First-principles data

Task: estimate the r²SCAN result for BaAg2As2 [I4/mmm, #139].
Answer: T_lum (film thickness 10 nm) 34 %

Task: estimate the r²SCAN+rVV10 result for Ac4IrBr5 [Immm].
Answer: V_zz at the Ir nucleus -44.3 ×10²¹ V/m², η of the EFG at Ir 0.51, modulus of the iridium nuclear quadrupole coupling e²Qq/h 874 MHz and frequency of the uppermost Ir NQR line 455 MHz

Task: estimate the r²SCAN with HSE06 band edges result for a Sc-on-Hf substitution in RbHfF5 [Cmce, #64] (at the defect's most favorable μ limit).
Answer: defect formation energy ΔH_D,q (q = 0, E_F = E_V) 1.85 eV and defect formation energy ΔH_D,q (q = -1, E_F = E_V) 3.64 eV

Task: estimate the r²SCAN result for Li5PtO5 [C2/m, #12].
Answer: spin-wave stiffness 236 meV Å² and exchange constant A 0.91 pJ/m